DFT results

Within r2SCAN+rVV10, Ge4 S3 Se1 in P-1 is found to have a V_zz(Se) of -10.9 ×10²¹ V/m² and a (V_xx − V_yy)/V_zz at the Se site of 0.19.

Within r2SCAN+rVV10, Cl7 Mg2 Rb3 in I4/mmm is found to have a V_zz(Mg) of -0.26 ×10²¹ V/m², a (V_xx − V_yy)/V_zz at the Mg site of 0.00, a Mg quadrupolar coupling constant C_Q (absolute value) of 1.26 MHz and a highest zero-field quadrupole resonance frequency of the Mg nuclei of 0.378 MHz.